DFT results

| formula | symmetry | case | theory | remark | principal ¹³⁹La hyperfine coupling of smallest magnitude [MHz] | intermediate-magnitude principal value of the HFC tensor A(¹³⁹La) [MHz] | ¹³⁹La A-tensor principal component (largest in magnitude) [MHz] |
|---|---|---|---|---|---|---|---|
| hexagonal La2O3 | P-3m1 | Y on La's site next to interstitial H, charge 0, spin 1/2, about Cs symmetry, nucleus: La with 7 O at 2.36 to 2.76 Å, 4.81 Å from the atom with the most spin, mean of 2 alike | HSE06 | this charge is never the stable one; the isotropic part lacks core polarization | 19.5 | 19.6 | 30.5 |